Sc2SeO6 in P321; r2SCAN; electrons per atom (filled shells, Sc 3d): 1.1; band centre from the valence band top (filled shells, Sc 3d): -2.67 eV; electrons per atom (filled shells, Se 4p): 1.4; band centre from the valence band top (filled shells, Se 4p): -6.16 eV; electrons per atom (filled shells, O 2p): 4.9; band centre from the valence band top (filled shells, O 2p): -2.32 eV
tetragonal Cu2Al in I4/mmm; r2SCAN; permittivity at 633 nm (ε1): -8.6; permittivity at 633 nm (ε2): 10
monoclinic Sc6Ge2AsS3 in C2/m; r2SCAN; field gradient Vzz (Ge): -1.09 ×10²¹ V/m²; field gradient's asymmetry (Ge): 0.50; quadrupole coupling size (Ge): 5.19 MHz; highest NQR line (Ge): 0.847 MHz; field gradient Vzz (As): 0.66 ×10²¹ V/m²; field gradient's asymmetry (As): 0.62
ZrNi3Ga2 in P63/mmc; r2SCAN; electrons per atom (filled shells, Zr 4d): 3.1; band centre from the Fermi level (filled shells, Zr 4d): -2.60 eV; electrons per atom (filled shells, Ni 3d): 8.8; band centre from the Fermi level (filled shells, Ni 3d): -2.22 eV; electrons per atom (filled shells, Ga 4s): 1.2; band centre from the Fermi level (filled shells, Ga 4s): -7.28 eV
monoclinic Au6ZnGa2 in C2/m; r2SCAN; states at the Fermi level: 0.26 per eV per atom
monoclinic La6AsP3Se2 in C2/m; r²SCAN+rVV10; electrons per atom (filled shells, La 5d): 2.0; electrons per atom (filled shells, La 4f): 0.2; band centre from the Fermi level (filled shells, La 4f): -2.28 eV; electrons per atom (filled shells, As 4s): 1.5; band centre from the Fermi level (filled shells, As 4s): -10.28 eV; electrons per atom (filled shells, As 4p): 3.8
Fr3Bi2Cl9 in P-3m1; r²SCAN+rVV10; distance to the next valence band: 0.96 eV
triclinic Re4Al11 in P-1; r2SCAN; bulk modulus: 161 GPa
monoclinic BiZnF5 in C2/c; r2SCAN; calculated least direct gap with spin-orbit coupling: 3.88 eV
triclinic RbInI3 in P-1; r²SCAN+rVV10 shifted to the HSE06 gap; refractive index at long wavelengths: 1.99; electronic permittivity: 3.97; refractive index at 589 nm: 2.11; birefringence at long wavelengths: 0.030; birefringence at 589 nm: 0.088; Abbe number: 9.7
YCoNiSi2 in I-4m2; r2SCAN; mean Bader basin volume (Y): 14.3 Å³; mean Bader basin volume (Co): 13.9 Å³; mean Bader basin volume (Ni): 14.0 Å³; mean Bader basin volume (Si): 15.8 Å³
NaTl2SnBr5 in Cmc21; r²SCAN+rVV10; mean Bader basin volume (Na): 9.9 Å³; mean Bader basin volume (Tl): 32.5 Å³; mean Bader basin volume (Sn): 26.3 Å³; mean Bader basin volume (Br): 38.5 Å³
La12Ru3In2 in I4/mmm; r2SCAN; electrons per atom (filled shells, In 5s): 1.2; band centre from the Fermi level (filled shells, In 5s): -5.42 eV; electrons per atom (filled shells, In 5p): 2.2; band centre from the Fermi level (filled shells, In 5p): -1.32 eV
triclinic KGdMo2O8; r2SCAN; hole mass (at 2° from a): 4.8 m_e; hole mass (along [01−1]): 20 m_e; hole mass (at 28° from the normal to the ac plane): 35 m_e
trigonal ScPd2Ga2Sn in P-3m1; r2SCAN; volume: 17.5 Å³ per atom
Y2AgS in Cmcm; r2SCAN; nearest neighbours (Y–S): 2.72 Å; nearest neighbours (Ag–Ag): 2.81 Å